First-principles data

compound; space group; method; result
La4AsP2; #63; r²SCAN+rVV10; "band centre from the Fermi level (filled shells, As 4p) -2.56 eV; electrons per atom (filled shells, P 3p) 3.7; band centre from the Fermi level (filled shells, P 3p) -2.64 eV"
MnAlTe4; #10; r²SCAN+rVV10; band centre from the Fermi level (filled shells, Te 5p) -2.54 eV
RaYbAgS3; #12; r2SCAN; band centre from the Fermi level (filled shells, S 3p) -2.16 eV
CuSnVS4; #74; r2SCAN; "band centre from the Fermi level (filled shells, V 3d) -1.93 eV; electrons per atom (filled shells, S 3p) 4.7; band centre from the Fermi level (filled shells, S 3p) -3.48 eV"
La3Cd2As6; #12; r2SCAN; "band centre from the Fermi level (filled shells, As 4s) -10.52 eV; electrons per atom (filled shells, As 4p) 3.7; band centre from the Fermi level (filled shells, As 4p) -2.50 eV"
orthorhombic Cu2GeSe3; -; r2SCAN; band centre from the Fermi level (filled shells, Se 4p) -4.09 eV
GdSb; #225; r²SCAN+rVV10; band centre from the Fermi level (filled shells, Sb 5p) -2.09 eV
CuMnHfSe4; Imma; r2SCAN; band centre from the Fermi level (filled shells, Se 4p) -3.26 eV